{"compound": "zincblende SiC", "system": "substitutional Co on the Si site, 3C polytype, charge -1, spin 2, about D2d symmetry, nucleus: C with 3 Si at 1.85 Å and 1 Co at 1.99 Å, 1.99 Å from the atom with the most spin, mean of 4 alike", "method": "hybrid DFT (HSE06)", "isotropic ¹³C hyperfine coupling constant [MHz]": 8.88, "anisotropic ¹³C HFC A_aniso (A∥ = A_iso + 2A_aniso) [MHz]": 4.02, "N↑ − N↓ in the atom's Voronoi cell [electrons]": 0.179, "local s-channel spin population (PAW-sphere projection) [electrons]": 0.007, "integrated p spin density inside the atomic PAW sphere [electrons]": 0.085}
{"compound": "C", "space_group": "Fd-3m, cubic", "system": "substitutional As impurity paired with a C interstitial, charge +2, spin 1/2, about Cs symmetry, nucleus: C with 4 C at 1.35 to 1.55 Å, 2.3 Å from the atom with the most spin", "method": "hybrid DFT (HSE06)", "isotropic ¹³C hyperfine coupling constant [MHz]": 34.4, "anisotropic ¹³C HFC A_aniso (A∥ = A_iso + 2A_aniso) [MHz]": 3.59, "N↑ − N↓ in the atom's Voronoi cell [electrons]": 0.023, "local s-channel spin population (PAW-sphere projection) [electrons]": 0.005, "integrated p spin density inside the atomic PAW sphere [electrons]": 0.015}
{"compound": "α-Al2O3", "system": "substitutional C on the Al site paired with a vacant Al site, charge 0, spin 1, about C1 symmetry, nucleus: C with 3 O at 1.28 to 1.29 Å, part of the defect, 6.87 Å from the atom with the most spin", "method": "DD-PBE0 on HSE06 geometries", "remark": "the ground state is unsure", "isotropic ¹³C hyperfine coupling constant [MHz]": 0.01, "anisotropic ¹³C HFC A_aniso (A∥ = A_iso + 2A_aniso) [MHz]": 0.38, "N↑ − N↓ in the atom's Voronoi cell [electrons]": 0.000}
{"compound": "m-HfO2", "system": "substitutional C on the O site paired with substitutional Ti on the Hf site, charge +1, spin 1/2, on the O site with 3 Hf at a mean 2.08 Å, about C1 symmetry, nucleus: C with 1 O at 1.39 Å, 1 Ti at 1.96 Å and 2 Hf at 2.36 to 2.68 Å, part of the defect and with the most spin", "method": "r2SCAN on HSE06 geometries", "remark": "this charge is never the stable one; in a test radical the isotropic part was over 25% off the all-electron value", "isotropic ¹³C hyperfine coupling constant [MHz]": 121, "anisotropic ¹³C HFC A_aniso (A∥ = A_iso + 2A_aniso) [MHz]": 56.3}